DFT results

[PBEsol on HSE06 geometries] Ge, divacancy, at the measured lattice, charge -1, spin 1/2, about Cs symmetry, nucleus: Ge with 3 Ge at 2.48 to 2.50 Å, 3.42 Å from the atom with the most spin (remark: this charge is never the stable one; another electronic state than HSE06's; may be spin-contaminated; the isotropic part lacks core polarization): ⁷³Ge isotropic HF parameter a = -2.83 MHz, ⁷³Ge dipolar hyperfine constant T (A∥ = a_iso + 2T) = -0.09 MHz
[r²SCAN+rVV10] isolated Ta atom on defective free-standing ML GaSe (one V_Se, upper face), adsorption site on approach from below (remark: the atom pulls one of the sheet's from its place): Bader charge of Ta = 1.36 e, atomic moment of tantalum by Hirshfeld analysis = 0.77 μ_B, total spin moment M_tot = 1 μ_B, minimum Ta–Se distance = 2.40 Å, minimum Ta–Ga distance = 2.56 Å
[harmonic transition-state theory on rev-vdW-DF2] C–N bond cleavage in chemisorbed CN, leaving C and N adatoms on Mo(111) (remark: this method missed its lab check on barriers): log10 of the forward rate coefficient in s⁻¹ at 200 °C = 5.0, log10 of the forward rate coefficient in s⁻¹ at 300 °C = 6.4, log10 of the forward rate coefficient in s⁻¹ at 400 °C = 7.4, log10 kb (s⁻¹ per site, unit coverages) at 300 °C = 4.8
[rev-vdW-DF2] Pt(acac)2 adsorbed on Si-terminated PtSi(011) (axes b < a < c), acac: acetylacetonate: ΔE_ZPE upon adsorption = -0.05 eV, net Bader charge of the adsorbate = -0.79 e, Δφ on adsorption at 1.58 nm² per adsorbate = -1.30 eV, highest harmonic vibrational frequency of the adsorbate = 3109 1/cm
[r²SCAN+rVV10] P21/c HfO2 with 9.38% of the cations replaced by Mg, charge-balanced by O vacancies at 4.69% site concentration, stress-free, Hf29Mg3O61 SQS supercell, one configuration: crystallographic density = 9.488 g/cm3, effective polar optical phonon frequency = 345 1/cm
[PBEsol] O in hcp Ru at the symmetric tilt grain boundary with boundary plane (10-11) and rotation axis [1-210], one impurity atom per 0.66 nm² (remark: only its sign in r2SCAN was checked against measurements): Rice-Wang change in cleavage work per impurity atom (negative when embrittling), impurity at its minimum-energy site on either cleaved surface = -3.58 eV
[r²SCAN with semicore states] InGaZnO4 (amorphous, low density, 4.75 g/cm³), In atom (bonded to 5 O at 2.08 to 2.18 Å), quenched sample no. 8, free of defects (remark: such values missed their lab check, which had only other elements; a learned potential made the glass): ¹¹⁵In NMR quadrupolar coupling parameter C_Q = -163 MHz
[ωB97M-V//r²SCAN+rVV10] a-Si3N4 surface bearing 4.3 NH2 groups and 4.3 NH groups per nm², HfCl4 adsorbed on a full inhibitor layer of pivalic acid (bound by tBuCOOH + NH2* → C5H9O2* + NH3; 3.4 per nm²), 1.16 nm² surface unit cell (remark: not checked against measurements; one patch of a glass that a learned potential made; the slab has a lower form): E_ads of the molecule (negative = bound) = -0.44 eV
[ωB97M-V/C-PCM//B3LYP-D4] the aqueous cleavage of the Si-O bond of Si(OH)3-OAs(OH)2 (a cluster model of arsenic-doped oxide) by H3PO4, 3 further explicit waters, etchant at 1 mol/L, an alternative to the lowest path found, associative path (remark: this method missed its lab check): largest free energy barrier at 25 °C measured from the reactants or any preceding minimum = 83.1 kJ mol⁻¹
[LAK ΔSCF on r²SCAN geometries] In-Zn-O in the amorphous phase (In:Zn at. ratio 1:3), In atom (with a share of the trapped electrons; neighbours O at 2.09, 2.22, 2.28 and 2.34 Å; nearest metal In at 2.88 Å; 2.95 Å from the defect) at interstitial H (charge -1; as a hydroxyl; nearest metals Zn at 2.3 Å, Zn at 2.3 Å, Zn at 2.4 Å, Zn at 2.5 Å and Zn at 2.7 Å) (remark: not checked against measurements; a learned potential made the glass; it may ionize in a larger cell; metals trap two of the electrons, and in HSE06 such forms are almost never as stable as charge +1; includes a lasting rearrangement of the glass; without the cell's charged background, about 0.2 eV higher per unit of positive charge): In 3d core-level shift (CLS) from the mean In binding energy in the pristine film = -0.28 eV
[r²SCAN on r²SCAN+rVV10 geometries] adsorbate-free Rh(111), surface Rh atom (bonded to H and 9 Rh, and to S of the adsorbate; 0.1 Å above the adsorbate-free surface's top heavy atom) beside reacted EtSH (split into C2H5S (on Rh) and H (on Rh)), adsorbed at an areal density of 1.01/nm² (remark: other products may be lower): ground-state QTAIM charge of Rh = 0.06 e, Bader charge on Rh in the core-hole state, including the charge of the hole = -0.06 e
[r²SCAN on r²SCAN+rVV10 geometries] SiN:H (amorphous, H content 20 at.%, model Si44N62H26), one He atom, bottleneck in one glass cell, ring composition 8 Si + 8 N, center-to-nearest-atom distance 1.79 Å in the unperturbed host, shortest contact r(He···H) = 1.99 Å (remark: not checked against measurements; the glass is a bond-switching model): bottleneck energy of the easiest permeation path through the glass, relative to the permeant in vacuum = 0.74 eV, diffusion energy barrier ΔE_diff (top of the easiest pathway through the glass, with the lowest-energy site as zero) = 0.63 eV
[r²SCAN+rVV10 with PBEsol's Born charges and ε∞] anatase TiO2 with 1 La for Ti and 1 interstitial H in 16 formula units, lowest arrangement found, stress-free, space group Pm, the ideal anatase cell's axes a ≤ b, single domain at 0 K and fixed strain (remark: this method missed its lab check): dielectric constant along b between fields of ±1 MV/cm = 49.9, induced dielectric polarization P_ind (E ∥ b, 1 MV/cm) = 4.33 μC cm⁻², energy storage density at 1 MV/cm along b = 2.15 J/cm³
[r²SCAN+rVV10] GaN (wurtzite), Ti content 12.5% of cation sites, compensating cation vacancies 4.17% of cation sites, 0 GPa, one Ga40Ti6N48 quasirandom supercell, spatially uniform +P to −P switching through P6_3/mmc: transition-state cell volume normalized per cation site = 22.04 Å3, lattice parameter ratio c/a of the transition-state structure = 1.387, calculated band gap Eg (at the transition state) = 1.80 eV
[r²SCAN+rVV10] LaCl3(10-10), reaction La* + 3 Cl* → La vacancy + LaCl3(g) at a top La atom (originally bonded to 8 Cl), surface unit cell of 1.96 nm² (remark: not checked against measurements): E_des of the etch product = 4.93 eV
[r²SCAN+rVV10] a-SiC:H (42 at.% H, Si40C44H60), reaction Si-CH3 + HF → Si-F + CH4 of one molecule with one Si-CH3 bond, lowest located in a site search for this bond type (remark: barely checked against measurements; the glass is a bond-switching model; probably about 0.2 eV too low, to judge by coupled cluster on molecules): TS energy (relative to the isolated molecule and bare glass) = 1.10 eV
[ωB97M-V//ωB97X-D3(BJ)] gaseous MnI(CO)2⁻, quartet, anion of: dicarbonyliodomanganese (remark: the doublet is spin-contaminated, so the true gap may differ much; spin-contaminated): E_elec(S = 1/2) − E_elec(S = 3/2) = 0.43 eV
[B3LYP-D4/C-PCM] the second intermediate in the aqueous cleavage of the Si-N bond of Si(NH2)2F-NHSiH3 (a cluster model of silicon nitride) by OH⁻, 4 further explicit waters, etchant at 1 mol/L, associative path; at this point: adduct: Si–N(leaving group) distance = 2.089 Å, new-bond length d(Si–O) = 1.658 Å, angle θ between the newly formed bond and the bond to the leaving group (LG) = 88 deg
[rev-vdW-DF2] reaction RuO4* → RuO3* + O* on Al-terminated RuAl(100) precovered with 16.7 O per nm², 1.07 nm² surface supercell (remark: the layer has a lower arrangement that the search missed; the surface itself rearranges; the layer rearranges into a lower form than its reference; a reactant or product has no intact minimum): Ru-O separation at the saddle point for the dissociating bond = 2.51 Å, absolute value of the transition-state imaginary frequency, frozen slab = 126 1/cm, q_Bader(ads) at the TS = -2.41 e
[PBEsol] aluminum nitride (AlN), Ni interstitial, neutral charge state: separation between the nickel atom and each of its 3 nearest nitrogen atoms = 1.93 Å, Ni–N bond-stretching force constant (3 nearest N neighbours) = 8.6 eV/Å², separation between the nickel atom and each of its 3 nearest aluminum atoms = 2.18 Å, Ni–Al bond-stretching force constant (3 nearest Al neighbours) = 8.5 eV/Å², d(Ni–Al) for the 4th–6th nearest Al atoms = 2.39 Å, radial spring constant between nickel and the 4th to 6th closest aluminum atoms = 3.6 eV/Å²
[harmonic transition-state theory on rev-vdW-DF2] CH3OH* → CH3* + OH* on Al-terminated γ-TiAl(110) (remark: this method missed its lab check on barriers; the program warned about an electronic state): log10 of the forward rate coefficient in s⁻¹ at 200 °C = 3.4, log10 of the forward rate coefficient in s⁻¹ at 300 °C = 5.2, log10 of the forward rate coefficient in s⁻¹ at 400 °C = 6.5, log10 kb (s⁻¹ per site, unit coverages) at 300 °C = -6.0, log10 of the reaction probability per incident gas molecule at 300 °C = -4.9
[r²SCAN on HSE06 geometries] ordered Hf0.5Zr0.5O2 (Pc, no. 7), oxygen divacancy, polar orthorhombic phase, Hf and Zr in alternate (001) planes, charge -1, spin 1/2, on the O site with 2 Hf and 2 Zr at a mean 2.19 Å and the O site with 2 Hf and 2 Zr at a mean 2.19 Å, about C1 symmetry, nucleus: O with 2 Hf at 2.04 to 2.13 Å and 1 Zr at 2.16 Å, 3.22 Å from the atom with the most spin (remark: this charge is never the stable one): ¹⁷O quadrupolar coupling constant CQ = 1.20 MHz, Voronoi atomic spin population ρ = 0.027 electrons
[rev-vdW-DF2//r²SCAN+rVV10] amorphous Al2O3 with 7.2×10¹⁴ OH/cm², reaction O-H* + RuCpEt(CO)2 → O-Ru(C5H5)(CO)2* + C2H6 (RuCpEt(CO)2 = dicarbonyl(cyclopentadienyl)(ethyl)ruthenium), 1.11 nm² surface unit cell (remark: r2SCAN+rVV10 missed its lab check on barriers; one patch of a glass that a learned potential made; the saddle may be that of another motion; the slab has a lower form): transition-state energy referenced to the reactants at infinite separation = 0.87 eV
[r²SCAN+rVV10] polar orthorhombic Hf0.5Zr0.5O2 (space group 29) with cation-site La at 6.25% and compensating O vacancies on 1.56% of the O sublattice, polar-phase (111) in-plane lattice, ε∥ = -2%, this phase in its lowest-energy epitaxial orientation, single quasirandom Hf15Zr15La2O63 supercell: cell volume normalised by the number of cation sites = 33.49 Å3, σin-plane, mean (+ tensile, − compressive) = -7.5 GPa
[PBE0-D3(BJ) on r²SCAN+rVV10 geometries] hydrogenated amorphous carbon (a-C:H) with 36% H (modelled as C96H54), one NO molecule, at one cell's bottleneck, in a ring of 17 C atoms, centred 1.46 Å from the nearest atom of the undisturbed glass, closest contact N to H 1.98 Å (remark: not checked against measurements; the glass is a bond-switching model; the search can miss sites where the gas takes an electron or reacts; a lower path may be missing): bottleneck energy of the easiest permeation path through the glass, relative to the permeant in vacuum = 1.60 eV, diffusion energy barrier ΔE_diff (top of the easiest pathway through the glass, with the lowest-energy site as zero) = 1.73 eV
[ωB97M-V//ωB97X-D3(BJ)] vapor-phase conversion of SiH2I2 and CH3 into SiHI2 and CH4 by an abstraction mechanism: enthalpy change of the reaction at 298 K = -72.0 kJ mol⁻¹, reaction Gibbs free energy (T = 100 °C, p = 1 bar) = -71.9 kJ mol⁻¹, reaction Gibbs free energy (T = 200 °C, p = 1 bar) = -71.5 kJ mol⁻¹, reaction Gibbs free energy (T = 300 °C, p = 1 bar) = -70.9 kJ mol⁻¹, reaction Gibbs free energy (T = 400 °C, p = 1 bar) = -70.2 kJ mol⁻¹
[ωB97X-D3(BJ)] reactant complex of the gas-phase abstraction Ir(EtCp)(chd) + CH3 → Ir(cyclo[C(CH2CH2)CHCHCHCH])(chd) + CH4, doublet; chd: 1,3-cyclohexadiene: entropy with respect to the infinitely separated reactants (298 K, 1 bar) = -106.3 J/(mol K), net Hirshfeld charge on the first reactant moiety = 0.00 e, net unpaired spin population on the atoms from the first reactant = 0.03
[r²SCAN+rVV10] Pd/o-HfO2/Pd stack in short circuit ((001)-oriented Pca2_1 film, (111)-oriented metal), sharp-interface monodomain model, 8 cation planes, fcc Pd strained to the film's in-plane cell, cubic fluorite reference for P (remark: the same calculation in HSE06 missed its lab check; the electrode is strained by up to 5.3%; an electrode reconstructed): electron Schottky barrier height with polarization pointing away from the interface = 2.80 eV, electron Schottky barrier height with polarization pointing toward the interface = 3.22 eV, hole SBH at the interface on the tail side of the polarization vector = 2.20 eV, hole barrier Φh at the interface with positive bound polarization charge = 1.78 eV
[HSE06-D3(BJ) on r²SCAN+rVV10 geometries] single Cl atom on freestanding graphene with a pore formed by removing one C₆ ring and replacing the 6 edge atoms with N (remark: r2SCAN+rVV10 missed the one such barrier measured; partly strain, at r2SCAN+rVV10's lattice constant): penetration barrier through the sheet from the landing site = 0.59 eV, transition-state energy for permeation relative to the free atom = 0.15 eV, energy relative to ½ Cl2 (at the transition state for passing through) = 1.46 eV
[r2SCAN] glassy In2O3, In atom (bonded to 6 O; 2.73 Å from the defect) at interstitial H (charge +1; as a hydroxyl; nearest metals In at 2.5 Å, In at 2.6 Å, In at 2.7 Å, In at 2.7 Å and In at 2.7 Å) (remark: not checked against measurements; a learned potential made the glass; without the cell's charged background, about 0.2 eV higher per unit of positive charge; with the core hole its sign may differ): initial-state In 1s core-level shift (CLS) from the mean In binding energy in the defect-free film = -0.01 eV, In 1s BE shift (initial state only, same atom, defective minus pristine) = 0.19 eV
[PBEsol on HSE06 geometries] rutile TiO2 (P4_2/mnm, no. 136), Fe substitutional on Ti, charge +1, spin 3/2, about C2v symmetry, nucleus: Fe with 6 O at 1.77 to 2.04 Å, part of the defect and with the most spin (remark: this charge is never the stable one; the ground state is unsure): Voronoi atomic spin population ρ = 2.231 electrons
[RPBE ΔSCF on r²SCAN+rVV10 geometries] bare Cu(111), surface Cu atom (bonded to 9 Cu, and to Mo of the adsorbate; 0.1 Å below the adsorbate-free surface's top heavy atom; one of 2 alike) beside the adsorbed product of the step MoCl3* → MoCl2* + Cl* (earlier: MoCl5 dissociates at its bond to Cl, then the fragment gives Cl to the face), coverage 1.14 per nm² (remark: its lab check passed, but had no case like this; the product may have lower forms): Cu 2p3/2 XPS peak position on a Fermi-referenced binding-energy scale calibrated with one measured line = 932.84 eV, Cu 2p3/2 binding energy shift relative to the substrate peak = 0.03 eV